- Si, H_i, charge 0, spin 1/2, about D3d symmetry, nucleus: Si with 4 Si at 2.35 to 2.36 Å, 5.69 Å from the atom with the most spin, mean of 6 alike: HSE06 (remark: this charge is never the stable one; probably depends on the cell's size; the isotropic part lacks core polarization) ²⁹Si isotropic hyperfine coupling constant -26.4 MHz, ²⁹Si anisotropic hyperfine parameter b (with A∥ = a + 2b) -0.88 MHz